Relaxed structures from a DFT study of these cases:
- bis(ethylcyclopentadienyl)ruthenium adsorbed on a full inhibitor layer of butanethiol (bound by BuSH + OH* → C4H9S* + H2O; 5.5 per nm²) on hydroxylated wurtzite ZnO(0001), with 5.6 bridging OH per nm²
- the reaction [C4H9S]* + Ru(EtCp)2 → EtCp* + [C4H9S]Ru(EtCp) (Ru(EtCp)2 = bis(ethylcyclopentadienyl)ruthenium) at a full inhibitor layer of butanethiol (bound by BuSH + OH* → C4H9S* + H2O; 5.5 per nm²) on hydroxylated wurtzite ZnO(0001), with 5.6 bridging OH per nm²
- the reaction Ru(EtCp)2 → Ru(EtCp)* + EtCp* (Ru(EtCp)2 = bis(ethylcyclopentadienyl)ruthenium) at a full inhibitor layer of butanethiol (bound by BuSH + OH* → C4H9S* + H2O; 5.5 per nm²) on hydroxylated wurtzite ZnO(0001), with 5.6 bridging OH per nm²
- bis(ethylcyclopentadienyl)ruthenium adsorbed on a full inhibitor layer of butanethiol (bound by BuSH + OH* → C4H9S* + H2O; 5.5 per nm²), less one molecule per cell, on hydroxylated wurtzite ZnO(0001), with 5.6 bridging OH per nm²
- the reaction O-H* + Ru(EtCp)2 → O-Ru(EtCp)* + EtCpH (Ru(EtCp)2 = bis(ethylcyclopentadienyl)ruthenium) at a full inhibitor layer of butanethiol (bound by BuSH + OH* → C4H9S* + H2O; 5.5 per nm²), less one molecule per cell, on hydroxylated wurtzite ZnO(0001), with 5.6 bridging OH per nm²
- the reaction [C4H9S]* + Ru(EtCp)2 → EtCp* + [C4H9S]Ru(EtCp) (Ru(EtCp)2 = bis(ethylcyclopentadienyl)ruthenium) at a full inhibitor layer of butanethiol (bound by BuSH + OH* → C4H9S* + H2O; 5.5 per nm²), less one molecule per cell, on hydroxylated wurtzite ZnO(0001), with 5.6 bridging OH per nm²

They can include metastable forms and reference structures, such as a clean host or a free molecule. Learned potentials proposed many of the starting structures, and made any amorphous part.

A slab (C46H98O64RuS8Zn64), relaxed in r2SCAN+rVV10 with the first 72 atoms held:
281
Lattice="12.9027 0 0 -6.4513 11.174 0 0 0 37.5" pbc="T T F"
H -0.041 1.796 6
H 6.411 1.796 6
H -1.653 4.59 6
H 4.798 4.59 6
H -3.266 7.383 6
H 3.185 7.383 6
H -4.879 10.177 6
H 1.572 10.177 6
O -0.044 1.796 6.964
O 3.194 1.811 6.997
O 6.407 1.796 6.964
O 9.645 1.811 6.997
O -1.657 4.589 6.964
O 1.581 4.605 6.997
O 4.794 4.589 6.964
O 8.033 4.605 6.997
O -3.27 7.383 6.964
O -0.032 7.398 6.997
O 3.182 7.383 6.964
O 6.42 7.398 6.997
O -4.883 10.176 6.964
O -1.644 10.192 6.997
O 1.569 10.176 6.964
O 4.807 10.192 6.997
Zn 4.696 0.817 7.592
Zn 11.148 0.817 7.592
Zn 1.662 0.919 7.626
Zn 8.113 0.919 7.626
Zn 3.084 3.61 7.592
Zn 9.535 3.61 7.592
Zn 0.049 3.712 7.626
Zn 6.5 3.712 7.626
Zn 1.471 6.404 7.592
Zn 7.922 6.404 7.592
Zn -1.564 6.506 7.626
Zn 4.887 6.506 7.626
Zn -0.142 9.197 7.592
Zn 6.309 9.197 7.592
Zn -3.177 9.299 7.626
Zn 3.275 9.299 7.626
O 1.54 0.836 9.559
O 7.991 0.836 9.559
O 4.808 0.884 9.586
O 11.26 0.884 9.586
O -0.073 3.629 9.559
O 6.379 3.629 9.559
O 3.196 3.677 9.586
O 9.647 3.677 9.586
O -1.686 6.423 9.559
O 4.766 6.423 9.559
O 1.583 6.471 9.586
O 8.034 6.471 9.586
O -3.298 9.216 9.559
O 3.153 9.216 9.559
O -0.03 9.264 9.586
O 6.421 9.264 9.586
Zn 3.163 1.796 10.166
Zn 9.615 1.796 10.166
Zn 1.551 4.59 10.166
Zn 8.002 4.59 10.166
Zn -0.062 7.383 10.166
Zn 6.389 7.383 10.166
Zn -1.675 10.177 10.166
Zn 4.776 10.177 10.166
Zn -0.034 1.787 10.272
Zn 6.417 1.787 10.272
Zn -1.647 4.58 10.272
Zn 4.804 4.58 10.272
Zn -3.26 7.374 10.272
Zn 3.191 7.374 10.272
Zn -4.873 10.168 10.272
Zn 1.578 10.168 10.272
O 9.649 1.834 12.14
O 1.527 4.53 12.137
O -0.032 7.425 12.139
O 4.763 10.116 12.14
O 6.385 1.736 12.205
O -0.051 1.803 12.224
O 3.156 1.795 12.16
O -1.661 4.59 12.225
O 4.819 4.626 12.205
O 8.003 4.591 12.161
O -3.292 7.324 12.204
O 3.176 7.389 12.22
O 6.388 7.382 12.161
O -4.855 10.215 12.205
O -1.668 10.176 12.159
O 1.569 10.177 12.225
Zn 11.226 0.813 12.741
Zn 1.546 6.403 12.733
Zn 8.062 0.886 12.798
Zn 6.414 3.617 12.777
Zn 3.186 3.67 12.766
Zn -1.617 6.474 12.798
Zn -3.261 9.205 12.772
Zn 6.421 9.255 12.776
Zn 1.561 0.892 12.887
Zn 4.737 0.851 12.853
Zn -0.067 3.658 12.908
Zn 9.605 3.677 12.851
Zn 7.968 6.44 12.863
Zn 4.791 6.481 12.88
Zn 3.165 9.243 12.9
Zn -0.067 9.266 12.857
O 11.243 0.672 14.675
O 8.174 0.95 14.731
O 6.406 3.471 14.701
O 3.308 3.734 14.708
O 1.56 6.268 14.662
O -1.51 6.537 14.731
O -3.258 9.064 14.694
O 6.56 9.315 14.719
O 4.669 0.861 14.846
O 1.509 0.924 14.874
O -0.15 3.656 14.897
O 9.582 3.728 14.851
O 4.739 6.517 14.862
O 7.913 6.453 14.86
O 3.092 9.234 14.888
O -0.074 9.32 14.859
Zn 6.424 1.655 15.419
Zn 9.771 1.832 15.41
Zn 4.904 4.614 15.397
Zn -3.241 7.267 15.439
Zn 0.087 7.419 15.41
Zn -4.742 10.2 15.411
Zn -0.174 1.752 15.498
Zn 3.13 1.914 15.497
Zn 1.601 4.482 15.459
Zn 7.906 4.561 15.493
Zn -1.703 4.714 15.504
Zn 3.055 7.334 15.488
Zn 6.359 7.493 15.511
Zn -1.755 10.145 15.499
Zn 4.842 10.054 15.45
Zn 1.56 10.298 15.51
S 6.788 0.194 17.294
S 11.195 1.565 17.311
S 1.953 3.002 17.315
S 6.359 4.413 17.275
S -2.899 5.816 17.311
S 1.52 7.075 17.285
S 5.186 8.61 17.326
S -3.256 9.958 17.306
H 8.426 1.848 18
H 3.996 0.882 18.165
H -0.909 3.637 18.236
H -1.473 7.555 18.218
H 6.549 10.431 18.154
H 3.237 4.806 18.279
H 7.118 6.4 18.412
H 7.331 8.867 18.401
H 2.218 9.076 18.42
C 7.643 1.277 18.504
H 4.061 3.254 18.464
C 3.094 3.755 18.545
C 6.383 9.4 18.48
C 3.427 0.055 18.597
C -1.574 2.851 18.602
C -1.818 6.587 18.589
H 10.337 3.289 18.739
C 6.47 5.565 18.69
H -0.945 5.944 18.723
C 1.649 8.195 18.722
H 6.88 1.993 18.817
H 2.441 0.434 18.877
H 5.467 5.961 18.871
H 0.637 8.521 18.979
H 9.143 0.037 19.408
H -1.353 10.195 19.436
H 3.33 7.193 19.573
C 8.204 0.526 19.696
H -0.011 1.925 19.729
H 8.035 4.509 19.701
H -3.421 7.447 19.713
C -2.284 10.654 19.79
C -1.037 2.272 19.898
C 7.011 4.842 19.91
C -2.589 6.752 19.887
C 2.325 7.497 19.889
C 5.881 9.375 19.911
C 2.546 3.634 19.956
H 1.615 4.206 20.035
H 4.953 9.954 19.987
H 1.062 10.904 19.993
H 6.425 3.932 20.075
H 1.779 6.578 20.137
H 11.279 1.391 20.18
H 2.284 2.589 20.157
H -3.039 5.792 20.162
H 5.633 8.345 20.191
H -2.882 9.855 20.241
H 5.12 1.312 20.379
H 9.063 2.303 20.556
H -5.765 10.974 20.614
H -0.492 4.18 20.729
H -5.037 9.384 20.725
C 4.49 0.539 20.836
H 3.791 5.173 20.792
H -1.25 8.195 20.776
H 2.876 9.345 20.825
C 8.437 1.463 20.877
H 4.487 3.567 20.868
C 6.927 9.93 20.873
C -1.059 3.291 21.031
C 3.552 4.123 20.991
H 7.605 6.582 21.039
C -1.735 7.252 21.049
H 3.565 1.04 21.145
C 2.425 8.393 21.118
H 7.476 1.903 21.17
H -2.089 3.633 21.193
C 6.981 5.691 21.175
H -0.928 6.536 21.244
H 5.959 6.054 21.339
H 1.417 8.632 21.481
H 10.04 0.346 21.82
H -0.336 10.63 21.781
H 4.262 7.565 21.903
C 9.067 0.772 22.077
H -3.381 8.161 22.137
C -1.269 11.128 22.058
H 0.538 2.396 22.189
C 3.244 7.777 22.241
C -0.493 2.73 22.327
H 8.453 4.515 22.251
C -2.574 7.441 22.308
C 6.506 9.832 22.333
C 3.061 3.969 22.422
C 7.442 4.907 22.396
H 1.99 11.126 22.437
H 5.549 10.333 22.503
H -1.911 10.385 22.539
H 6.785 4.051 22.575
H 2.101 4.47 22.566
H -3.037 6.499 22.612
H 2.808 6.835 22.583
H 6.387 8.789 22.637
H -1.076 1.871 22.668
H 2.919 2.916 22.68
H 5.421 0.72 22.8
H 9.218 1.469 22.906
H -5.659 10.293 22.993
H -0.499 3.477 23.124
H 3.77 4.395 23.136
H -1.981 7.803 23.149
H 3.307 8.443 23.103
H 7.446 5.523 23.298
H 0.837 6.076 23.4
H -0.342 8.997 23.717
H -0.565 6.275 24.424
C 0.529 6.267 24.437
C 0.49 8.875 24.394
C 1.02 7.623 24.844
H -3.907 10.05 24.758
H 1.094 10.99 24.826
H -2.151 10.261 24.88
H 0.609 4.184 25.042
C 1.254 9.933 24.975
C 1.033 5.145 25.334
H 2.12 5.053 25.278
C -3.068 10.114 25.453
C 2.13 7.922 25.7
H -2.951 7.971 25.655
C 2.272 9.342 25.784
H -3.218 11 26.073
H 2.754 7.199 26.201
C -2.969 8.854 26.302
H 0.765 5.338 26.375
H 3.018 9.872 26.355
Ru 0.317 8.765 26.559
H -3.871 8.759 26.918
C -1.768 8.815 27.194
H -1.441 6.619 27.455
H -1.298 10.971 27.592
C -1.142 7.629 27.696
C -1.073 9.931 27.767
C -0.072 8.008 28.564
C -0.029 9.435 28.607
H 0.584 7.337 29.096
H 0.665 10.032 29.176

A slab (C46H98O64RuS8Zn64), relaxed in r2SCAN+rVV10 with the first 72 atoms held:
281
Lattice="12.9027 0 0 -6.4513 11.174 0 0 0 37.5" pbc="T T F"
H -0.041 1.796 6
H 6.411 1.796 6
H -1.653 4.59 6
H 4.798 4.59 6
H -3.266 7.383 6
H 3.185 7.383 6
H -4.879 10.177 6
H 1.572 10.177 6
O -0.044 1.796 6.964
O 3.194 1.811 6.997
O 6.407 1.796 6.964
O 9.645 1.811 6.997
O -1.657 4.589 6.964
O 1.581 4.605 6.997
O 4.794 4.589 6.964
O 8.033 4.605 6.997
O -3.27 7.383 6.964
O -0.032 7.398 6.997
O 3.182 7.383 6.964
O 6.42 7.398 6.997
O -4.883 10.176 6.964
O -1.644 10.192 6.997
O 1.569 10.176 6.964
O 4.807 10.192 6.997
Zn 4.696 0.817 7.592
Zn 11.148 0.817 7.592
Zn 1.662 0.919 7.626
Zn 8.113 0.919 7.626
Zn 3.084 3.61 7.592
Zn 9.535 3.61 7.592
Zn 0.049 3.712 7.626
Zn 6.5 3.712 7.626
Zn 1.471 6.404 7.592
Zn 7.922 6.404 7.592
Zn -1.564 6.506 7.626
Zn 4.887 6.506 7.626
Zn -0.142 9.197 7.592
Zn 6.309 9.197 7.592
Zn -3.177 9.299 7.626
Zn 3.275 9.299 7.626
O 1.54 0.836 9.559
O 7.991 0.836 9.559
O 4.808 0.884 9.586
O 11.26 0.884 9.586
O -0.073 3.629 9.559
O 6.379 3.629 9.559
O 3.196 3.677 9.586
O 9.647 3.677 9.586
O -1.686 6.423 9.559
O 4.766 6.423 9.559
O 1.583 6.471 9.586
O 8.034 6.471 9.586
O -3.298 9.216 9.559
O 3.153 9.216 9.559
O -0.03 9.264 9.586
O 6.421 9.264 9.586
Zn 3.163 1.796 10.166
Zn 9.615 1.796 10.166
Zn 1.551 4.59 10.166
Zn 8.002 4.59 10.166
Zn -0.062 7.383 10.166
Zn 6.389 7.383 10.166
Zn -1.675 10.177 10.166
Zn 4.776 10.177 10.166
Zn -0.034 1.787 10.272
Zn 6.417 1.787 10.272
Zn -1.647 4.58 10.272
Zn 4.804 4.58 10.272
Zn -3.26 7.374 10.272
Zn 3.191 7.374 10.272
Zn -4.873 10.168 10.272
Zn 1.578 10.168 10.272
O 9.648 1.829 12.141
O 1.522 4.53 12.139
O -0.032 7.426 12.14
O 4.763 10.115 12.14
O 6.384 1.732 12.205
O -0.053 1.803 12.225
O 3.153 1.793 12.16
O -1.665 4.589 12.227
O 4.817 4.624 12.204
O 8.003 4.585 12.16
O -3.29 7.323 12.204
O 3.175 7.389 12.22
O 6.39 7.381 12.158
O -4.856 10.217 12.204
O -1.668 10.176 12.159
O 1.568 10.176 12.225
Zn 11.226 0.811 12.746
Zn 1.545 6.403 12.733
Zn 8.061 0.884 12.803
Zn 6.411 3.613 12.774
Zn 3.182 3.669 12.762
Zn -1.615 6.474 12.801
Zn -3.261 9.206 12.768
Zn 6.421 9.254 12.773
Zn 1.558 0.893 12.89
Zn 4.735 0.851 12.855
Zn -0.071 3.656 12.912
Zn 9.603 3.671 12.853
Zn 7.968 6.436 12.855
Zn 4.791 6.481 12.874
Zn 3.164 9.244 12.9
Zn -0.068 9.267 12.86
O 11.244 0.667 14.68
O 8.17 0.945 14.737
O 6.397 3.464 14.697
O 3.299 3.734 14.703
O 1.563 6.27 14.664
O -1.503 6.54 14.735
O -3.259 9.067 14.689
O 6.562 9.311 14.715
O 4.663 0.861 14.849
O 7.914 6.441 14.848
O 1.503 0.927 14.878
O -0.162 3.656 14.903
O 9.576 3.714 14.854
O 4.744 6.516 14.854
O 3.094 9.236 14.888
O -0.078 9.322 14.863
Zn 6.42 1.651 15.423
Zn 9.771 1.819 15.424
Zn 4.896 4.614 15.388
Zn -3.246 7.271 15.426
Zn 0.097 7.423 15.413
Zn 4.847 10.045 15.45
Zn -4.744 10.201 15.412
Zn -0.182 1.752 15.507
Zn 3.125 1.917 15.496
Zn 1.593 4.485 15.454
Zn 7.897 4.55 15.485
Zn -1.722 4.719 15.499
Zn 3.067 7.334 15.484
Zn 6.371 7.485 15.505
Zn -1.762 10.145 15.504
Zn 1.559 10.294 15.514
S 6.772 0.187 17.3
S 11.187 1.55 17.333
S 1.942 3.017 17.312
S 6.343 4.411 17.267
S -2.927 5.845 17.303
S 1.554 7.108 17.289
S 5.205 8.578 17.318
S -3.274 9.961 17.309
H 4.036 0.866 18.147
H 8.433 1.787 18.071
H -1.401 7.559 18.086
H 6.745 10.294 18.065
H -0.882 3.623 18.212
H 3.278 4.794 18.264
H 7.137 6.385 18.393
H 2.344 9.099 18.382
C 7.589 1.272 18.537
H 4.008 3.209 18.541
C -1.767 6.617 18.504
C 6.383 9.357 18.495
C 3.397 0.087 18.572
C -1.616 2.895 18.568
H 10.313 3.39 18.598
C 3.068 3.763 18.561
H -0.911 5.947 18.617
H 7.241 8.69 18.601
C 6.477 5.563 18.679
C 1.706 8.269 18.692
H 2.419 0.53 18.776
H 6.841 2.031 18.772
H 5.483 5.976 18.872
H 0.71 8.67 18.896
H -1.495 10.177 19.55
H 8.965 0.003 19.59
H 8.023 4.442 19.639
H 3.291 7.205 19.653
H -3.235 7.609 19.709
H 4.91 10.336 19.699
C 8.029 0.537 19.789
C -2.447 6.856 19.838
C 5.731 9.622 19.837
C -2.418 10.697 19.829
H -0.219 1.951 19.898
C -1.222 2.391 19.944
C 2.45 3.721 19.947
C 7.025 4.825 19.885
C 2.288 7.571 19.909
H 1.552 4.35 19.963
H 6.4 3.947 20.081
H 1.683 6.688 20.148
H 0.835 10.952 20.056
H 2.113 2.701 20.166
H -2.944 5.935 20.162
H 5.287 8.697 20.224
H 10.999 1.591 20.252
H -3.085 9.95 20.275
H 5.053 1.323 20.386
H -5.638 11.021 20.409
H -0.583 4.324 20.614
H -0.972 8.23 20.599
H 8.891 2.306 20.667
C 4.351 0.614 20.843
H 3.72 5.218 20.83
H 4.347 3.586 20.945
C -1.464 7.304 20.915
H 2.966 9.368 20.87
C 6.731 10.17 20.851
C 8.206 1.501 20.959
C -1.252 3.528 20.96
H -2.257 3.968 20.97
C 3.43 4.18 21.023
H 7.738 6.547 20.962
H -0.67 6.555 21.012
H 3.441 1.184 21.062
C 7.098 5.676 21.146
C 2.37 8.488 21.124
H -5.411 9.405 21.055
H 7.246 1.989 21.157
H 6.101 6.072 21.377
H 1.366 8.857 21.366
H -0.64 10.623 21.944
H 11.8 0.23 21.95
C 4.931 0.067 22.139
H 9.678 0.356 22.072
H 8.611 4.45 22.097
H 3.976 7.429 22.122
C 6.06 10.601 22.145
C 8.707 0.831 22.229
H -2.902 8.294 22.193
C 7.627 4.871 22.327
C -2.14 7.513 22.263
C 2.972 7.803 22.342
H 0.118 2.634 22.382
C -0.867 3.107 22.369
C 2.863 4.05 22.429
H 6.962 4.031 22.549
H 1.928 4.608 22.532
H 8.016 0.053 22.562
H -2.635 6.599 22.603
H 5.52 9.771 22.607
H 2.647 3.005 22.668
H 2.364 6.951 22.657
H -2.25 10.615 22.658
H 5.23 0.868 22.819
H 11.32 2.389 22.776
H -6.121 10.968 22.878
H 8.815 1.553 23.042
H -0.834 3.965 23.045
H -1.428 7.818 23.033
H 8.014 7.813 22.994
H 3.562 4.426 23.18
H 7.721 5.471 23.233
H 3.057 8.489 23.188
H 5.714 6.661 23.778
C 7.436 8.086 23.861
C 6.213 7.478 24.277
C -5.153 9.121 24.791
H -4.292 9.771 24.752
H 9.444 5.024 24.913
H 3.611 6.351 24.894
C 5.758 8.131 25.466
C 9.081 5.501 25.81
Ru 7.722 7.209 25.828
C 6.719 9.146 25.78
C 3.91 6.471 25.936
H 3.736 8.614 25.881
H 4.658 5.707 26.159
H -2.287 7.085 26.198
C 4.475 7.864 26.189
H 7.21 4.361 26.271
C 7.897 5.153 26.529
C -3.2 6.59 26.492
H 3.031 6.287 26.555
H 6.662 9.823 26.62
H 4.63 8.018 27.261
C 8.904 6.907 27.632
C 7.781 6.018 27.666
H 5.784 5.636 28.266
H -3.79 7.687 28.348
C 6.728 5.942 28.727
H 6.338 8.069 28.807
H 6.993 5.144 29.431
C 6.534 7.244 29.495
H 7.422 7.499 30.075
H 5.697 7.165 30.19

A slab (C46H98O64RuS8Zn64), relaxed in r2SCAN+rVV10 with the first 72 atoms held:
281
Lattice="12.9027 0 0 -6.4513 11.174 0 0 0 37.5" pbc="T T F"
H -0.041 1.796 6
H 6.411 1.796 6
H -1.653 4.59 6
H 4.798 4.59 6
H -3.266 7.383 6
H 3.185 7.383 6
H -4.879 10.177 6
H 1.572 10.177 6
O -0.044 1.796 6.964
O 3.194 1.811 6.997
O 6.407 1.796 6.964
O 9.645 1.811 6.997
O -1.657 4.589 6.964
O 1.581 4.605 6.997
O 4.794 4.589 6.964
O 8.033 4.605 6.997
O -3.27 7.383 6.964
O -0.032 7.398 6.997
O 3.182 7.383 6.964
O 6.42 7.398 6.997
O -4.883 10.176 6.964
O -1.644 10.192 6.997
O 1.569 10.176 6.964
O 4.807 10.192 6.997
Zn 4.696 0.817 7.592
Zn 11.148 0.817 7.592
Zn 1.662 0.919 7.626
Zn 8.113 0.919 7.626
Zn 3.084 3.61 7.592
Zn 9.535 3.61 7.592
Zn 0.049 3.712 7.626
Zn 6.5 3.712 7.626
Zn 1.471 6.404 7.592
Zn 7.922 6.404 7.592
Zn -1.564 6.506 7.626
Zn 4.887 6.506 7.626
Zn -0.142 9.197 7.592
Zn 6.309 9.197 7.592
Zn -3.177 9.299 7.626
Zn 3.275 9.299 7.626
O 1.54 0.836 9.559
O 7.991 0.836 9.559
O 4.808 0.884 9.586
O 11.26 0.884 9.586
O -0.073 3.629 9.559
O 6.379 3.629 9.559
O 3.196 3.677 9.586
O 9.647 3.677 9.586
O -1.686 6.423 9.559
O 4.766 6.423 9.559
O 1.583 6.471 9.586
O 8.034 6.471 9.586
O -3.298 9.216 9.559
O 3.153 9.216 9.559
O -0.03 9.264 9.586
O 6.421 9.264 9.586
Zn 3.163 1.796 10.166
Zn 9.615 1.796 10.166
Zn 1.551 4.59 10.166
Zn 8.002 4.59 10.166
Zn -0.062 7.383 10.166
Zn 6.389 7.383 10.166
Zn -1.675 10.177 10.166
Zn 4.776 10.177 10.166
Zn -0.034 1.787 10.272
Zn 6.417 1.787 10.272
Zn -1.647 4.58 10.272
Zn 4.804 4.58 10.272
Zn -3.26 7.374 10.272
Zn 3.191 7.374 10.272
Zn -4.873 10.168 10.272
Zn 1.578 10.168 10.272
O 9.648 1.831 12.14
O 1.528 4.528 12.137
O -0.031 7.424 12.139
O 4.762 10.116 12.14
O 6.384 1.734 12.206
O -0.051 1.801 12.224
O 3.155 1.792 12.16
O -1.66 4.588 12.225
O 4.819 4.624 12.205
O 8.003 4.589 12.16
O -3.292 7.321 12.203
O 3.176 7.388 12.22
O 6.389 7.38 12.16
O -4.855 10.212 12.205
O -1.668 10.173 12.159
O 1.568 10.175 12.225
Zn 11.226 0.812 12.743
Zn 1.547 6.401 12.732
Zn 8.061 0.884 12.799
Zn 6.413 3.615 12.777
Zn 3.186 3.668 12.765
Zn 9.604 3.676 12.849
Zn -1.616 6.472 12.798
Zn -3.261 9.202 12.773
Zn 6.42 9.253 12.774
Zn 4.736 0.848 12.853
Zn 1.561 0.889 12.888
Zn -0.066 3.656 12.906
Zn 7.968 6.438 12.863
Zn 4.791 6.48 12.879
Zn 3.164 9.243 12.901
Zn -0.068 9.265 12.859
O 11.242 0.673 14.678
O 8.171 0.946 14.733
O 6.405 3.468 14.701
O 3.309 3.728 14.706
O 1.563 6.263 14.661
O -1.508 6.531 14.73
O -3.259 9.058 14.694
O 6.555 9.311 14.716
O 4.668 0.855 14.848
O 9.581 3.725 14.847
O 1.51 0.918 14.875
O -0.147 3.651 14.896
O 7.914 6.449 14.86
O 4.741 6.514 14.861
O 3.09 9.234 14.889
O -0.077 9.317 14.862
Zn 6.421 1.653 15.421
Zn 9.768 1.831 15.409
Zn 4.903 4.612 15.396
Zn -3.239 7.258 15.439
Zn 0.089 7.414 15.408
Zn -4.747 10.192 15.411
Zn -0.172 1.749 15.5
Zn 3.131 1.908 15.498
Zn 1.603 4.477 15.457
Zn 7.906 4.557 15.493
Zn -1.7 4.706 15.503
Zn 3.057 7.333 15.485
Zn 6.361 7.489 15.51
Zn -1.761 10.14 15.502
Zn 4.841 10.053 15.452
Zn 1.556 10.295 15.512
S 6.781 0.197 17.298
S 11.192 1.563 17.311
S 1.958 2.993 17.315
S 6.357 4.409 17.275
S -2.892 5.793 17.307
S 1.524 7.078 17.28
S 5.186 8.601 17.323
S -3.274 9.935 17.306
H 8.421 1.85 18.002
H 3.937 0.859 18.198
H -1.488 7.543 18.227
H 6.52 10.421 18.196
H -0.905 3.611 18.285
H 3.236 4.797 18.289
H 7.124 6.39 18.416
H 7.318 8.863 18.427
H 2.237 9.081 18.401
C 7.639 1.28 18.508
H 4.06 3.245 18.478
C 6.362 9.384 18.503
C 3.384 0.015 18.618
C -1.571 2.818 18.634
C 3.093 3.746 18.553
C -1.804 6.558 18.581
C 6.463 5.563 18.689
H -0.913 5.933 18.684
C 1.648 8.213 18.704
H 6.876 1.996 18.822
H 10.341 3.253 18.786
H 2.39 0.372 18.902
H 5.463 5.973 18.856
H 0.638 8.558 18.941
H 9.143 0.046 19.416
H -1.383 10.163 19.438
H 3.302 7.203 19.604
C 8.201 0.528 19.7
H -0.006 1.847 19.716
H 8.001 4.488 19.721
H -3.409 7.348 19.752
C -2.315 10.612 19.802
C -1.027 2.196 19.907
C 6.98 4.838 19.917
C -2.556 6.672 19.894
C 2.291 7.517 19.891
C 5.838 9.329 19.925
C 2.528 3.622 19.957
H 1.587 4.18 20.018
H 4.9 9.893 19.992
H 1.062 10.901 19.99
H 6.377 3.939 20.082
H 1.731 6.604 20.129
H 11.285 1.31 20.165
H 2.28 2.574 20.159
H -2.977 5.694 20.153
H 5.597 8.291 20.186
H -2.902 9.805 20.255
H 5.049 1.293 20.369
H 9.051 2.303 20.572
H -5.854 10.937 20.684
C 4.465 0.497 20.847
H -0.465 4.071 20.804
H 3.737 5.184 20.802
H -1.262 8.139 20.809
H -5.097 9.359 20.789
C 8.42 1.464 20.886
H 4.45 3.587 20.915
H 2.879 9.342 20.855
C 6.851 9.885 20.92
C 3.506 4.134 21.009
H 7.598 6.571 21.041
C -1.025 3.17 21.081
C -1.701 7.167 21.058
C 2.361 8.417 21.118
H 3.538 0.966 21.201
H 7.457 1.905 21.168
C 6.953 5.696 21.176
H -0.859 6.479 21.21
H 10.852 3.503 21.282
H 5.938 6.082 21.326
H 1.343 8.71 21.407
H -0.299 10.612 21.695
H 10.008 0.34 21.844
H 4.093 7.507 22.043
C -1.217 11.102 22.029
C 9.038 0.776 22.095
H 0.595 2.211 22.152
H -3.378 7.946 22.184
C -0.427 2.551 22.337
H 8.381 4.483 22.271
C -2.528 7.272 22.334
C 3.059 7.757 22.296
C 2.978 3.99 22.428
C 7.383 4.911 22.409
C 6.389 9.755 22.364
H 1.999 4.466 22.534
H 5.402 10.205 22.504
H 1.951 11.139 22.46
H 6.697 4.081 22.598
H -2.935 6.296 22.611
H 2.555 6.83 22.577
H -1.812 10.359 22.567
H 5.515 0.707 22.742
H 11.893 1.686 22.662
H 2.86 2.938 22.699
H 6.312 8.705 22.658
H 9.192 1.477 22.918
H -5.824 10.247 23.052
H -0.395 3.265 23.164
H 3.653 4.448 23.155
H -1.953 7.646 23.184
H 3.074 8.408 23.173
H 7.407 5.539 23.302
H -0.121 8.802 23.344
H 0.003 6.201 23.748
H 2.505 0.685 23.918
H -3.503 9.449 24.05
C 0.312 8.83 24.332
H 1.607 5.921 24.395
H 4.081 0.483 24.696
C 0.598 6.254 24.666
H 0.498 11.024 24.742
C 3.011 0.298 24.805
C -3.716 9.985 24.979
C 0.682 7.683 25.105
C 0.646 10.006 25.068
H -4.787 9.836 25.169
H 0.081 4.267 25.363
H -3.157 7.168 25.63
H 2.654 0.871 25.663
C 0.026 5.301 25.709
H -1.016 5.545 25.918
C -2.953 9.345 26.095
Ru -0.811 8.84 26.215
C -2.798 7.936 26.299
C 1.256 8.168 26.324
C 1.234 9.595 26.302
H 0.578 5.367 26.649
H 1.653 7.558 27.121
H 1.606 10.247 27.076
C -2.366 10 27.224
H -2.324 11.067 27.381
C -2.131 7.727 27.543
H -1.882 6.773 27.982
C -1.86 9.007 28.114
H -1.371 9.189 29.058
